DFT results

tetragonal ordered Hf0.75Zr0.25O2 in I-42m, point defect Zr_Hf^0 (site 2 of 2), 24-atom cell, μ_i = μ_i(pure element); MACE-MPA-0 (machine-learned potential); formation energy: 0.60 eV
rock-salt CHf; r²SCAN+D3(BJ); density of states within about 0.4 eV of the Fermi level: 0.114 states/eV per atom
zinc-blende CdTe in F-43m; revPBE+D3(BJ); shear modulus (Hill average): 12.56 GPa; Young's modulus (Hill average): 34.36 GPa; elastic constant C11: 52.85 GPa; elastic constant C12: 38.84 GPa; elastic constant C44: 18.55 GPa; Poisson's ratio (Hill average): 0.368 [experiment: shear modulus = 14.2 GPa, Young's modulus = 38.1 GPa (literature aggregate value), C11 = 53.51 GPa (zincblende, 298 K), C12 = 36.8 GPa (cubic, single crystal), C44 = 20.4 GPa (cubic), Poisson's ratio = 0.41 (zincblende)]
ScGa3Al2N6 in P3m1; PBE; elastic constant C13: 92.63 GPa; elastic constant C33: 322.6 GPa; elastic constant C44: 64.98 GPa; Poisson's ratio (Hill average): 0.283
1T-LiTiS2 in P-3m1, neutral S vacancy, 36-atom cell; PBEsol; mean outward shift of the defect site's first shell of neighbours: 0.212 Å; largest shift of a host atom: 0.340 Å
tetragonal Al5CuMo2 in P4/mmm, point defect V_Al^0 (next to 6 Al, 2 Cu and 4 Mo), 32-atom cell, μ_i = μ_i(pure element); PBEsol; formation energy: 3.09 eV
SnO2 in P3121, (10-10) surface, 7.6 Å film; r²SCAN (remark: doubtful: it includes the strain energy of another functional's geometry); surface energy: 0.81 J/m2
tetragonal CoRuSi2 in P4/mmm; PBEsol; lattice constant a: 2.877 Å; lattice constant c: 5.522 Å